We ran r2SCAN on Zr₂La₂S₇ in Fd3̄m and found that its effective mass of electrons is 0.37 m0.